When an O atom (bonded to 2 In, 1 Ga and 1 Zn; 3.21 Å from the defect) at an O vacancy (charge 0; the missing O was bonded to 1 In, 1 Ga and 2 Zn; nearest metals In at 1.9 Å, Zn at 2.0 Å, Zn at 2.2 Å, Ga at 2.3 Å and Zn at 3.6 Å) in reduced-density amorphous InGaZnO$_4$ (ρ = 5.53 g cm⁻³) is calculated with r2SCAN (remark: such values missed their lab check; a learned potential made the glass), the ¹⁷O quadrupole coupling C_Q (eQV_zz/h) is 4.49 MHz and the asymmetry parameter η of the electric field gradient tensor is 0.55.